DFT results

DFT-r2SCAN gives a Ga atom (bonded to 4 O; 3.50 Å from the defect) at an O vacancy (charge 0; the missing O was bonded to 1 In and 2 Ga; nearest metals Ga at 1.7 Å, In at 1.9 Å, Ga at 2.4 Å, In at 3.3 Å and Ga at 3.4 Å) in a-InGaZnO₄ model prepared by cooling at 3 K/ps (remark: not checked against measurements; a learned potential made the glass; with the core hole its sign may differ) a Ga 1s binding energy shift in the initial-state approximation, relative to the Ga mean in the pristine film of -0.19 eV and a defect-induced initial-state shift in the Ga 1s binding energy of the same atom of -0.07 eV.